| Compound | Space group | Theory | Result |
|---|---|---|---|
| ordered GaSb<sub>0.25</sub>As<sub>0.75</sub> | P222<sub>1</sub> | r²SCAN+rVV10 | density 5.43 g/cm³; energy above competing phases 22 meV/atom; cohesive energy 3.37 eV/atom |
| Rh<sub>7</sub>Ga<sub>8</sub> | I4/mmm | DFT-r2SCAN | density 10.31 g/cm³; energy above competing phases 45 meV/atom; cohesive energy 4.69 eV/atom; states at Fermi level 0.37 per eV per atom |